Calculated properties

Crystal; System; Theory; Remark; Result
amorphous In-Ga-Zn-O (In:Ga:Zn = 3:2:1); mean spectrum of 8 random O atoms, quenched, defect-free, sample ID 3, 1 eV broadening applied, energy calibrant: measured ZnO peak; r2SCAN with half a core hole; "not checked against measurements; a learned potential made the glass"; "oxygen K-edge photoabsorption cross section at peak 1 of 2 0.89 Mb; O K-edge absorption cross section at the 2nd of 2 peaks 0.96 Mb"
α-cristobalite SiO2(101) surface with 4.9 single silanol groups per nm²; band of the antisymmetric deformation of CH3 bonded to O (6 modes per cell) at the reacting site after the step Hf-O-H* + Ti(OMe)4 → Hf-O-Ti(OMe)3* + MeOH (earlier: HfCl4 binds at O-H and loses Cl as HCl, then H2O replaces the grafted group's Cl with OH, releasing HCl (three times)), 1.6 nm² surface cell; r2SCAN+rVV10; "such values missed their lab check in r2SCAN+rVV10; the product may have lower forms"; "ω_harm (intensity-weighted mean) 1479 cm-1; harmonic wavenumber after deuteration (H → D) 1066 cm-1"
parallel bilayer of MoSi2N4 sliding from AbBcBbA BcCaCcB to AbBcBbA CaAbAaC stacking; εxx = εyy = +4%, atomic planes listed from the bottom, A/B/C for anions and a/b/c for cations; rev-vdW-DF2; not checked against measurements; "cell parameter a (kept at the isolated-layer value, including the applied strain) 3.020 Å; electrostatic potential step change (top − bottom, in vacuum) -423.0 mV; switchable P_2D (half the absolute change in vertical dipole per area) 1.873 pC/m; interlayer shear strength 578 MPa; monolayer 2D elastic constant C11 414.4 N/m; monolayer 2D elastic constant C12 89.1 N/m"
4-atom Zn cluster on a single sheet of h-BN; adsorbed without reacting with the surface; RPA@PBEsol//r2SCAN+rVV10; "not checked against measurements; its convergence wasn't tested"; flat-lying to heaped or upright conversion energy -0.35 eV
Ga-Zn-O in the amorphous phase (Ga:Zn at. ratio 1:1); "O atom (bonded to 3 Zn; to 1 Ga and 2 Zn without the defect; 3.20 Å from the defect) at an O vacancy holding two H (charge 0; as two H on metals; the missing O was bonded to 2 Ga and 1 Zn; nearest metals Ga at 1.7 Å, Ga at 2.9 Å, Ga at 3.1 Å, Zn at 3.6 Å and Ga at 3.7 Å)"; r²SCAN; "such values missed their lab check; a learned potential made the glass; includes a lasting rearrangement of the glass; the sign means little, as η is near 1"; "¹⁷O quadrupolar coupling constant C_Q 3.72 MHz; quadrupolar asymmetry 0.93"
bare TiN(100) surface; C atom (bonded to 3 H and C) of intact adsorbed Si(nPr)(OMe)3, adsorbed at a surface density of 0.56 × 10¹⁴ per cm²; r2SCAN ΔSCF on r2SCAN+rVV10 geometries; "not checked against measurements; the hole is probably overscreened in this small cell"; "core-level C 1s binding-energy shift (relative to C bonded to 3 H and C in gaseous Si(nPr)(OMe)3, after adding the adsorbate-free surface's work function) -1.43 eV; final-state (screening) part of the C 1s shift (relative to C bonded to 3 H and C in gaseous Si(nPr)(OMe)3, after adding the adsorbate-free surface's work function) -1.71 eV"
Ir(C2H4)2(acac)/purge/O2/purge/H2/purge cycle for thermal ALD of Ir on Ir(211); doses: 10 Pa for 2 s then 100 Pa for 10 s then 100 Pa for 10 s, with 5 s purges, acac: acetylacetonate; a mean-field microkinetic model on rev-vdW-DF2 (worse than guessing on published processes); "this model missed its lab check; every site acts as a step edge in the model; the model has no sink for the precursor's carbon, so any that stays limits growth; self-limited growth"; "net Ir atom uptake per ALD cycle at 200 °C 2.2 atoms/nm²; net Ir atom uptake per ALD cycle at 300 °C 1.9 atoms/nm²"
AlI3 adsorbed on the CH3-precovered Al-terminated Al3Ta(110) surface (8.6 CH3/nm²); supercell area of 1.4 nm²; RPBE//rev-vdW-DF2; "the layer has a lower arrangement that the search missed; a rough estimate, and no saddle; the path's top lies elsewhere"; energy for the molecule to squeeze through the adlayer, with the gas-phase molecule as zero 4.12 eV